{"formula": "C2TlV", "sg": "R3m, No. 160", "xc": "PBE", "formation enthalpy [eV per atom]": 0.9}